Calculations on Na$_{2}$SiO$_{3}$ (No. 36) with DFT-r2SCAN yield an electronic dielectric constant of 2.33, a wavenumber of the softest optical phonon of 141 cm-1, an ω$_{max}$(Γ) with LO–TO splitting of 1107 cm-1 and a Pekar factor 1/ε$_{∞}$ − 1/ε_0 of 0.235.
Calculations on RhSbS (No. 198) with DFT-r2SCAN yield an electronic dielectric constant of 17.71, a wavenumber of the lowest optical phonon at the Γ point of 112 cm-1, an ω$_{max}$(Γ) with LO–TO splitting of 345 cm-1 and a mean polar phonon frequency of 187 cm-1.
With DFT-r2SCAN, we obtain for Li$_{2}$SiS$_{3}$ (No. 36) an electronic dielectric constant of 4.06, a wavenumber of the lowest optical phonon at the Γ point of 94 cm-1, an ω$_{max}$(Γ) with LO–TO splitting of 637 cm-1 and a mean polar phonon frequency of 365 cm-1.
With DFT-r2SCAN, we obtain for pseudobrookite-type Sc$_{2}$TiO$_{5}$ an electronic dielectric constant of 4.44, a wavenumber of the lowest optical phonon at the Γ point of 102 cm-1, an ω$_{max}$(Γ) with LO–TO splitting of 860 cm-1 and a mean polar phonon frequency of 231 cm-1.
With DFT-r2SCAN, we obtain for Pb$_{2}$SnIF$_{5}$ (No. 8) an electronic dielectric constant of 4.44.
Calculations on LiBeN (P21/c) with DFT-r2SCAN yield an electronic dielectric constant of 4.11, a wavenumber of the softest optical phonon of 284 cm-1, an ω$_{max}$(Γ) with LO–TO splitting of 1148 cm-1 and a Pekar factor 1/ε$_{∞}$ − 1/ε_0 of 0.130.
With DFT-r2SCAN, we obtain for beta-K$_{2}$Te$_{2}$ an electronic dielectric constant of 4.64.
With DFT-r2SCAN, we obtain for ZnPt(CN)$_{4}$ (No. 66) an electronic dielectric constant of 2.94, a wavenumber of the lowest optical phonon at the Γ point of 19 cm-1 and an ω$_{max}$(Γ) with LO–TO splitting of 2281 cm-1.
Calculations on HgVO3 (P-1) with DFT-r2SCAN yield an electronic dielectric constant of 5.79.
With DFT-r2SCAN, we obtain for LiNbRhGa (No. 216) an electronic dielectric constant of 23.29.
Calculations on SrCaSi (Pnma) with DFT-r2SCAN yield an electronic dielectric constant of 12.18, a wavenumber of the lowest optical phonon at the Γ point of 73 cm-1 and an ω$_{max}$(Γ) with LO–TO splitting of 277 cm-1.
With DFT-HSE06, we obtain for Ca$_{2}$PbF$_{6}$ (No. 71) an electronic dielectric constant of 2.44, a wavenumber of the softest optical phonon of 85 cm-1 and a maximum vibrational wavenumber of 425 cm-1.
With DFT-r2SCAN, we obtain for β-PbO an electronic dielectric constant of 5.69, a wavenumber of the softest optical phonon of 50 cm-1 and an ω$_{max}$(Γ) with LO–TO splitting of 535 cm-1.
With DFT-r2SCAN, we obtain for NdTiO$_{2}$N (No. 19) an electronic dielectric constant of 7.13, a wavenumber of the softest optical phonon of 91 cm-1, an ω$_{max}$(Γ) with LO–TO splitting of 899 cm-1, a greatest of the three principal refractive indices of 2.83 and a largest principal Born effective charge of Ti of 6.86 e.
Calculations on BiSeCl (No. 62) with DFT-r2SCAN yield an electronic dielectric constant of 8.40.
Calculations on chalcopyrite CuAlS2 (I-42d) with DFT-PBEsol yield an electronic dielectric constant of 6.91, a wavenumber of the lowest optical phonon at the Γ point of 81 cm-1, an ω$_{max}$(Γ) with LO–TO splitting of 479 cm-1 and a mean polar phonon frequency of 331 cm-1.
Calculations on smirnite (Bi$_{2}$O$_{2}$(TeO$_{3}$)) with DFT-r2SCAN yield an electronic dielectric constant of 5.10.
With DFT-r2SCAN, we obtain for K2NaCl3 (Cmmm) an electronic dielectric constant of 2.29, a wavenumber of the softest optical phonon of 35 cm-1, an ω$_{max}$(Γ) with LO–TO splitting of 234 cm-1 and a ν(Na) for oscillation in unison with its own images of 100 cm-1.
Calculations on Cs$_{2}$MgSiO$_{4}$ (No. 82) with DFT-r2SCAN yield an electronic dielectric constant of 2.96, a wavenumber of the lowest optical phonon at the Γ point of 12 cm-1 and an ω$_{max}$(Γ) with LO–TO splitting of 988 cm-1.
Calculations on AgPbMgF$_{7}$ (No. 62) with DFT-r2SCAN yield an electronic dielectric constant of 2.82, a wavenumber of the lowest optical phonon at the Γ point of 21 cm-1, an ω$_{max}$(Γ) with LO–TO splitting of 585 cm-1 and a Pekar factor 1/ε$_{∞}$ − 1/ε_0 of 0.206.
With DFT-r2SCAN, we obtain for GaTeCl (Pnnm) an electronic dielectric constant of 5.59.
With DFT-r2SCAN, we obtain for Ba$_{2}$HgO$_{3}$ (No. 71) an electronic dielectric constant of 5.38.
Calculations on Sr$_{2}$ScSbO$_{6}$ (No. 225) with DFT-r2SCAN yield an electronic dielectric constant of 3.86.
Calculations on LaTaON$_{2}$ (No. 26) with DFT-r2SCAN yield an electronic dielectric constant of 8.50, a wavenumber of the softest optical phonon of 66 cm-1, an ω$_{max}$(Γ) with LO–TO splitting of 952 cm-1, a greatest of the three principal refractive indices of 3.12 and a largest principal Born effective charge of Ta of 9.32 e.